amorphous InZnO_x (In/Zn = 1/3), Zn atom (bonded to 4 O at 1.89 to 2.07 Å), defect-free, quenched sample 2 by LAK on r2SCAN geometries (remark: such values missed their lab check; a learned potential made the glass) → ⁶⁷Zn quadrupolar coupling constant C_Q -18.6 MHz
adsorbed layer of P atoms on Ru(0001), 1.02 nm² cell by rev-vdW-DF2 → mean reaction energy per adsorbate for forming the adlayer from PH3(g) and H2(g), at 1.0 nm⁻² -2.26 eV, mean reaction energy per adsorbate for forming the adlayer from PH3(g) and H2(g), at 3.9 nm⁻² -2.18 eV, mean reaction energy per adsorbate for forming the adlayer from PH3(g) and H2(g), at 5.9 nm⁻² -2.05 eV, mean reaction energy per adsorbate for forming the adlayer from PH3(g) and H2(g), at 7.9 nm⁻² -2.01 eV, mean reaction energy per adsorbate for forming the adlayer from PH3(g) and H2(g), at 9.8 nm⁻² -1.87 eV, mean reaction energy per adsorbate for forming the adlayer from PH3(g) and H2(g), at 11.8 nm⁻² -1.71 eV
SiMe4 adsorbed on AlN(0001), with NH2 on three in four of the top Al atoms and NH3 on the rest, coverage 1.00 per nm², intact by ωB97M-V//r2SCAN+rVV10 (remark: not checked against measurements; the slab has an unscreened polarization field) → E_ad (negative values indicate attraction to the surface) -0.41 eV
the reaction SiFI2* → SiFI* + I* on Si-terminated CoSi2(111) by RPBE//rev-vdW-DF2 → forward barrier E_a,fwd, referenced to the adsorbed reactant 0.06 eV
amorphous GaZnO_x (Ga/Zn = 1/1), Ga atom (neighbours O at 1.80, 1.84, 1.87 and 1.87 Å; nearest metal Zn at 2.93 Å; 4.58 Å from the defect) at an O vacancy (charge +1; the missing O was bonded to 2 Ga and 1 Zn; nearest metals Ga at 1.8 Å, Zn at 2.5 Å, Ga at 2.7 Å, Zn at 3.6 Å and Ga at 3.7 Å) by HSE06 on r2SCAN geometries (remark: a learned potential made the glass; this form is never the stable one in HSE06) → s-projected atomic spin population (PAW sphere) 0.003 electrons, p-electron spin moment of the atom within its PAW sphere 0.004 electrons, d contribution to the atomic spin moment inside the PAW sphere 0.001 electrons
hydroxylated rutile SnO2(110), with 4.7 terminal OH and 4.7 bridging OH per nm², after replacing 4.7 OH per nm² by F, 1.29 nm² cell by r2SCAN+rVV10 (remark: from a provisional projection; sensitive to the slab's thickness) → back-bond strength as mean ICOHP before modification, Sn–O bonds that stay intact at surface Sn bonding to 1 added F -4.54 eV, final-state average ICOHP of the unbroken back bonds to O of surface Sn atoms having 1 added F neighbors -4.55 eV
amorphous SiO2 with 4.1 OH/nm², bis(cyclopentadienyl)ruthenium adsorbed on a full inhibitor layer of butylphosphonic acid (bound by BuPO3H2 + OH* → PC4H10O3* + H2O; 3.4 per nm²), 1.45 nm² cell by transition-state theory on optB88-vdW//r2SCAN+rVV10 (remark: not checked against measurements; one patch of a glass that a learned potential made; the slab has a lower form; with estimated vibrations) → Arrhenius activation energy of molecular desorption at 250 °C 0.92 eV, log10 of the rate coefficient for molecular desorption in s⁻¹ at 150 °C 5.4, log10 of the rate coefficient for molecular desorption in s⁻¹ at 250 °C 7.5, log10 of the rate coefficient for molecular desorption in s⁻¹ at 350 °C 8.9
loss of one Cl atom from adsorbed Al(CH3)3Cl to the Al/Ir-terminated IrAl(110) surface, leaving Al(CH3)3* and Cl* by r2SCAN+rVV10//rev-vdW-DF2 (remark: this method puts whole depositions too far uphill; a bond is so stretched that an adsorbate may be little more than its pieces) → energy of reaction with all species adsorbed separately -0.46 eV
amorphous InGaZnO4 (cooled at 3 K/ps), O atom (bonded to 3 In; 2.83 Å from the defect) at an O vacancy (charge 0; the missing O was bonded to 2 In and 1 Ga; nearest metals Ga at 1.6 Å, In at 1.8 Å, In at 2.4 Å, Ga at 3.3 Å and Zn at 3.4 Å) by HSE06 on r2SCAN geometries (remark: such values missed their lab check; a learned potential made the glass) → ¹⁷O QCC (C_Q) 4.15 MHz
c-Si, nitrogen–oxygen complex (N_Si–O_i), charge 0, spin 1/2, about C1 symmetry, nucleus: Si with 4 Si at 2.35 to 2.36 Å, 5.81 Å from the atom with the most spin by DD-PBE0 on HSE06 geometries (remark: the isotropic part lacks core polarization) → ²⁹Si Fermi contact term -17.9 MHz, ²⁹Si anisotropic hyperfine parameter b (with A∥ = a + 2b) -2.05 MHz
monoclinic HfO2 (P21/c), hafnium-site cerium (CeHf) by r2SCAN with HSE06 band edges (remark: a further charge may be stable; not checked against measurements) → maximum stable charge state 0.00 e, lowest charge state that is stable -1 e
Rh (Fm-3m), jump of one solute Ag atom into a neighboring Rh vacancy, 2.69 Å jump with fractional vector 0, 0.5, 0.5 by r2SCAN + a wind-force scattering model (remark: this method missed its lab check; the calculated sign isn't robust; its sign is often wrong in transition metals) → electron-wind coefficient K = Z*_wind ρ for current along the jump (negative for a push along the electron flow) 0.000 uOhm cm